Calculated properties

According to LDA, Rh3Sn4Sb3O20 (Cmm2, No. 35) has a theoretical band gap of 0.17 eV. At the r2SCAN level, the HfW4C5 (10-12) surface (P63/mmc, No. 194) shows a surface energy of 3.33 J/m2. At the r2SCAN level, Ac2TiO5 (Pnma, No. 62) shows a density of 7.24 g/cm³, an energy above competing phases of 42 meV/atom and a cohesive energy of 6.85 eV/atom. According to DD-r²SCANH with spin-orbit coupling, zinc pyroarsenate (P21/c, No. 14) has a theoretical band gap of 5.77 eV.